Simulation summary

formula & space group & system & theory & remark & result \\
\hline
Ti at the coincidence interface of Rh(111) with N-terminated WC-type TaN(0001) & - & one solute atom per 1.00 nm², matched at 16:13 surface cells, rotated by 13.9°, TaN strained by 1.5% and 1.5% & r²SCAN & not checked against measurements; an idealized interface, with no sites tried inside the TaN; the host has moments that may be an artifact; the fracture surfaces are metastable & E_seg^FS, solute from a bulk substitutional site in Rh to the Rh fracture surface (negative = binding) -0.30 eV \\
amorphous phase of WO3 & - & reaction W-O + H2O → W-OH + H-O of one molecule with one W-O bond, attack on W bonded to 6 O, cleaving one typical 1.83 Å bond to O that bridges 2 W at 112° & PBE0-D3(BJ) on r2SCAN+rVV10 geometries & the same calculation in r2SCAN+rVV10 missed its lab check on reaction energies; a learned potential made the glass; its cells are open ones, with large voids; the search is unsure in glasses with a metal; the attacked bond doesn't fully break & reaction energy ΔE referenced to the isolated molecule and the bare glass, negative if favorable 0.06 eV \\
ZrO2 with the antipolar Pbca structure & - & on a (011) polar-phase template at +2% epitaxial strain, each phase in its own minimum-energy orientation & HSE06 on r2SCAN+rVV10 geometries & not checked against measurements & ΔE vs. polar Pca21 film 9.5 meV per formula unit \\
CH2CHCHCH2 on Hf/N-terminated HfN(100) & - & - & detailed balance with unit sticking on optB88-vdW//rev-vdW-DF2 & the same calculation in rev-vdW-DF2 missed its lab check on binding energies & common logarithm of the desorption rate coefficient k_des in s⁻¹ at 200 °C -9.3; common logarithm of the desorption rate coefficient k_des in s⁻¹ at 300 °C -4.6; common logarithm of the desorption rate coefficient k_des in s⁻¹ at 400 °C -1.3 \\
LiNbO3-type lithium tantalate & - & tantalum-site rhenium, each chemical potential set to the energy per atom of the pure element & HSE06 & a hybrid suits this metal reservoir poorly; not checked against measurements & formation energy (E_F = E_g/2) 5.31 eV; thermodynamically stable charge state at E_F = E_VBM + E_g/2 2 e; formation energy in the +2 charge state with the Fermi level at the valence band maximum -0.11 eV; formation energy in the +1 charge state with the Fermi level at the valence band maximum 2.74 eV; formation energy in the 0 charge state with the Fermi level at the valence band maximum 5.86 eV; formation energy in the -1 charge state with the Fermi level at the valence band maximum 9.24 eV \\
TaN(001)/amorphous Al2O3/TaN(001) & - & O atom (bonded to 1 Al at 1.71 Å and 1 Ta at 1.90 Å with an angle of 139°; 2.0 Å into the amorphous Al2O3 from the electrode's outer plane) in a stack & LAK ΔSCF on r2SCAN geometries & atoms' shifts narrowly missed their lab check; one small model of the interface; the stack has a lower, rebuilt form; the shift's zero is unsure by a few tenths of an eV & O 1s core-level shift with respect to the mean binding energy in a-Al2O3 3–5.5 Å from the metal -1.85 eV \\
acid dissociation equilibrium [In(C3H4N2)2(H2O)4]³⁺ ⇌ [In(C3H4N2)2(OH)(H2O)3]²⁺ + H⁺ in water & - & ligand, in any protonation state: imidazole & ωB97M-V/SMD//B3LYP-D4 with 12 explicit outer waters & this method missed its lab check; the method's mean absolute error on like measurements is 1.6 log units; a structure keeps a stray imaginary mode & pKa value at 25 °C 4.5; ΔG°_rxn(25 °C) 25.9 kJ/mol \\
alpha-aluminum oxide & - & pair made of the aluminum vacancy and aluminum-site carbon, charge +1, spin 3/2, about C1 symmetry, nucleus: O with 4 Al at 1.86 to 2.04 Å, 9.98 Å from the atom with the most spin & HSE06 & a state with opposed spins is lower; the ground state is unsure & isotropic hyperfine parameter a for ¹⁷O -9.44 MHz; ¹⁷O dipolar hyperfine coupling T (A∥ = a_iso + 2T) -7.97 MHz; ¹⁷O NQCC 3.23 MHz; η_Q 0.64; integrated spin magnetization in the atom's Voronoi volume 0.136 electrons; integrated s spin density inside the atomic PAW sphere 0.005 electrons \\
cleavage of SiHI3* into SiHI2* + I* on a δ-Ni2Si(100) slab (cell axes b < a < c) terminated by Ni and pre-covered by 15.3 Si per nm² & - & in-plane cell area 1.05 nm² & RPBE//rev-vdW-DF2 & - & reverse activation barrier from the separately adsorbed products 1.20 eV; TS energy vs. gas-phase reactant 0.65 eV \\
the second intermediate in the aqueous cleavage of the Mo-N bond of MoO2(OH)-NHMoO2OH (a cluster model of the oxidised surface of a nitride of Mo) by H3PO4 & - & 3 further explicit waters, etchant at 1 mol/L, a path on which the metal first binds the new group; at this point: with the bond whole and a new group other than water on the metal & ωB97M-V/SMD//B3LYP-D4 & - & Mo–N(leaving group) Wiberg bond index 0.42; q_IAO(central Mo) 1.87 e; partial charge on the leaving nitrogen from intrinsic atomic orbital analysis -0.94 e \\
IrO2 & P42/mnm & Cl trapped at a vacancy of O, Cl next to 3 Ir and 5 O, including the vacancy's formation, Cl taken from Cl2 gas, removed O referred to the pure element & RPBE on rescaled r2SCAN geometries & not checked against measurements & heat of solution without zero-point correction 3.01 eV; solution energy including r2SCAN zero-point energy 3.07 eV \\
indium(III) phosphide & - & pair made of the indium vacancy and indium-site silicon, charge -1, spin 1/2, about C1 symmetry, nucleus: P with 4 In at 2.56 to 2.60 Å, 4.05 Å from the atom with the most spin & DD-PBE0 on HSE06 geometries & - & integrated spin magnetization in the atom's Voronoi volume 0.043 electrons \\
initially bare Ag(100), after adsorbing 3.0 F per nm² & - & reaction 1/2 F2(g) → F(surface), 1.33 nm² cell & r2SCAN+rVV10 & this method missed its lab check & coverage-averaged reaction energy, 0 → this coverage -3.04 eV; mean ΔE_rxn from 0.8 nm⁻² up to this coverage -3.04 eV \\
cubic Y2O3 & Ia-3 & Ge on Y's site next to N on O's site, charge +1, spin 1/2, on the Y site with 6 O at a mean 2.28 Å, about C1 symmetry, nucleus: O with 1 Ge at 1.83 Å and 3 Y at 2.38 to 2.48 Å, 2.84 Å from the atom with the most spin & PBEsol on HSE06 geometries & - & isotropic hyperfine parameter a for ¹⁷O -3.88 MHz; ¹⁷O dipolar hyperfine coupling T (A∥ = a_iso + 2T) -4.33 MHz; ¹⁷O NQCC -4.71 MHz; integrated spin magnetization in the atom's Voronoi volume 0.025 electrons \\
amorphous mixed oxide of indium, gallium and zinc in the atomic proportions 10:1:1 & - & O atom (bonded to 4 In; 3.29 Å from the defect) at interstitial H (charge +1; as a hydroxyl; nearest metals Zn at 2.5 Å, In at 2.8 Å, In at 2.9 Å, In at 2.9 Å and In at 3.0 Å) & r²SCAN & not checked against measurements; a learned potential made the glass; without the cell's charged background, about 0.2 eV higher per unit of positive charge; with the core hole its sign may differ & initial-state ΔBE(O 1s) vs. the O mean in the defect-free film -0.10 eV; initial-state contribution to the O 1s binding energy shift, referenced to the same atom with no defect present 0.14 eV \\
4H-silicon carbide & - & platinum interstitial, polytype 4H, charge state 0 & PBEsol & from a small supercell, whose images affect the defect strongly & Pt self-force constant along the softest principal axis 13.0 eV/Å²; Pt self-force constant in the principal direction of intermediate stiffness 30.7 eV/Å²; largest eigenvalue of the on-site force-constant matrix of Pt 48.3 eV/Å² \\